Ga on Al's site near the interface of Al2O3 on GaN(0001), 1.1 Å into the amorphous Al2O3 from interface 2, the N face, (000-1), of GaN against Al2O3, at a site bonded to 1 N + 4 O
functional: HSE
remark: one site in one model; shallow levels aren't counted
defect charge q stable over the whole GaN bandgap: 0.00 e

near-interface H interstitial at SiO₂ on GaN(11̄00), 3.3 Å into the amorphous SiO2 from interface 1, bonded to 1 O at charge +1, bonded to 1 Si at charge -1
functional: HSE
remark: one site in one model; shallow levels aren't counted; its depth differs with its charge
defect charge q stable over the whole GaN bandgap: 1 e

Si-on-Ga substitution near the Si₃N₄/polar GaN interfaces, 4.0 Å into the GaN from interface 2, the N face, (000-1), of GaN against Si3N4, at a site bonded to 4 N
functional: HISS
remark: one site in one model; shallow levels aren't counted
defect charge q stable over the whole GaN bandgap: 1 e